Simulation summary

We ran ωB97M-V/SMD//B3LYP-D4 with 12 explicit outer waters on aqueous [Ru(C2H4N4)(OH)(H2O)4]²⁺ (octahedral, doublet, ligand bound by 1 ring N, protonated at ring N; ligand, in any protonation state: 3-amino-1,2,4-triazole) and found that its total IAO charge of the explicit outer hydration shell is 0.56 e.

When aqueous [CoF4(OH)(H2O)]²⁻ (octahedral, singlet) is calculated with ωB97M-V/SMD//B3LYP-D4 with 12 explicit outer waters, the total IAO charge of the explicit outer hydration shell is -0.55 e.

We ran ωB97M-V/SMD//B3LYP-D4 with 12 explicit outer waters on the aqueous [Cu(OH)(H2O)4]⁺ ion (square pyramidal, doublet) and found that its total IAO charge of the explicit outer hydration shell is 0.22 e.

We ran ωB97M-V/SMD//B3LYP-D4 with 12 explicit outer waters on aqueous [BiF2(H2O)5]⁺ (pentagonal bipyramidal, singlet) and found that its total IAO charge of the explicit outer hydration shell is 0.32 e.

When [HfCl3(OH)2(H2O)]- in aqueous media (singlet octahedral complex) is calculated with ωB97M-V/SMD//B3LYP-D4 with 12 explicit outer waters, the total IAO charge of the explicit outer hydration shell is -0.10 e.

When the aqueous [Au(CH4N2S)(H2O)]⁺ ion (linear, singlet, ligand bound by 1 S; ligand, in any protonation state: thiourea) is calculated with ωB97M-V/SMD//B3LYP-D4 with 12 explicit outer waters, the total IAO charge of the explicit outer hydration shell is 0.28 e.

When aqueous [Ru(C6H4O2)(H2O)4]⁺ (octahedral, doublet, ligand bound by 2 phenolic O; ligand, in any protonation state: catecholate) is calculated with ωB97M-V/SMD//B3LYP-D4 with 12 explicit outer waters, the total IAO charge of the explicit outer hydration shell is 0.41 e.

We ran ωB97M-V/SMD//B3LYP-D4 with 12 explicit outer waters on aqueous [Al(C6H16NO3)(OH)(H2O)4]³⁺ (octahedral, singlet, ligand bound by 1 alcohol OH, protonated at alcohol O ×2, amine N and coordinated alcohol O; ligand, in any protonation state: triethanolamine) and found that its total IAO charge of the explicit outer hydration shell is 0.67 e.

When the aqueous [PtCl2(H2O)2] complex (square planar, S = 0) is calculated with ωB97M-V/SMD//B3LYP-D4 with 12 explicit outer waters, the total IAO charge of the explicit outer hydration shell is 0.25 e.

When the aqueous [Cu(S2O3)(H2O)3] complex (square pyramidal, doublet, ligand bound by 1 S and 1 sulfuryl O; ligand, in any protonation state: thiosulfate) is calculated with ωB97M-V/SMD//B3LYP-D4 with 12 explicit outer waters, the total IAO charge of the explicit outer hydration shell is 0.17 e.

When the [Pd(NH2OH)2(H2O)2]2+ cation in aqueous media (square planar, singlet, ligand bound by 2 amine N, protonated at O on N ×2; ligand, in any protonation state: hydroxylamine) is calculated with ωB97M-V/SMD//B3LYP-D4 with 12 explicit outer waters, the total IAO charge of the explicit outer hydration shell is 0.58 e.

We ran ωB97M-V/SMD//B3LYP-D4 with 12 explicit outer waters on aqueous [Ge(HO2)2(OH)3]⁻ (trigonal bipyramidal, singlet, ligand bound by 2 O, protonated at O ×2; ligand, in any protonation state: peroxide) and found that its total IAO charge of the explicit outer hydration shell is -0.10 e.

We ran ωB97M-V/SMD//B3LYP-D4 with 12 explicit outer waters on the [Al(HO2)(H2O)5]2+ cation in aqueous media (octahedral, singlet, ligand bound by 1 O, protonated at O; ligand, in any protonation state: peroxide) and found that its total IAO charge of the explicit outer hydration shell is 0.73 e.

We ran ωB97M-V/SMD//B3LYP-D4 with 12 explicit outer waters on the aqueous [VOF4(H2O)]²⁻ ion (spin-1/2 octahedral complex) and found that its total IAO charge of the explicit outer hydration shell is -0.41 e.

We ran ωB97M-V/SMD//B3LYP-D4 with 12 explicit outer waters on [Al(C2H4O7P2)(H2O)4]- in aqueous media (octahedral, singlet, ligand bound by 2 phosphoryl O, protonated at alcohol O; ligand, in any protonation state: 1-hydroxyethane-1,1-diphosphonate) and found that its total IAO charge of the explicit outer hydration shell is 0.00 e.

When the [Fe(C2H6NO)(H2O)4]2+ cation in aqueous media (octahedral, sextet, ligand bound by 1 alcohol O and 1 amine N; ligand, in any protonation state: ethanolamine) is calculated with ωB97M-V/SMD//B3LYP-D4 with 12 explicit outer waters, the total IAO charge of the explicit outer hydration shell is 0.49 e.

We ran ωB97M-V/SMD//B3LYP-D4 with 12 explicit outer waters on [Cu(C3H2O4)(H2O)2]- in aqueous media (T-shaped, singlet, ligand bound by 1 carboxyl O; ligand, in any protonation state: malonate) and found that its total IAO charge of the explicit outer hydration shell is -0.33 e.

We ran ωB97M-V/SMD//B3LYP-D4 with 12 explicit outer waters on aqueous [Ga(NH3)(OH)(H2O)4]²⁺ (octahedral, singlet) and found that its total IAO charge of the explicit outer hydration shell is 0.59 e.

When the [Bi(C2H8N2)(H2O)5]3+ cation in aqueous media (pentagonal bipyramidal, singlet, ligand bound by 2 amine N; ligand, in any protonation state: ethylenediamine) is calculated with ωB97M-V/SMD//B3LYP-D4 with 12 explicit outer waters, the total IAO charge of the explicit outer hydration shell is 0.57 e.

We ran ωB97M-V/SMD//B3LYP-D4 with 12 explicit outer waters on [CoF2(OH)(H2O)3]- in aqueous media (octahedral structure, 2S + 1 = 4) and found that its total IAO charge of the explicit outer hydration shell is -0.36 e.

When the [Fe(NH2OH)2(H2O)4]2+ cation in aqueous media (octahedral, quintet, ligand bound by 2 O on N, protonated at amine N ×2; ligand, in any protonation state: hydroxylamine) is calculated with ωB97M-V/SMD//B3LYP-D4 with 12 explicit outer waters, the total IAO charge of the explicit outer hydration shell is 0.35 e.

We ran ωB97M-V/SMD//B3LYP-D4 with 12 explicit outer waters on [Cu(C3H2O4)(OH)(H2O)2]- in aqueous media (square pyramidal, doublet, ligand bound by 2 carboxyl O; ligand, in any protonation state: malonate) and found that its total IAO charge of the explicit outer hydration shell is -0.31 e.

We ran ωB97M-V/SMD//B3LYP-D4 with 12 explicit outer waters on the aqueous [TeO(OH)2(H2O)] complex (SS-4 geometry, singlet spin state) and found that its total IAO charge of the explicit outer hydration shell is 0.01 e.

When aqueous [Sn(NH2OH)(H2O)4]²⁺ (square pyramidal, singlet, ligand bound by 1 O on N, protonated at amine N; ligand, in any protonation state: hydroxylamine) is calculated with ωB97M-V/SMD//B3LYP-D4 with 12 explicit outer waters, the total IAO charge of the explicit outer hydration shell is 0.43 e.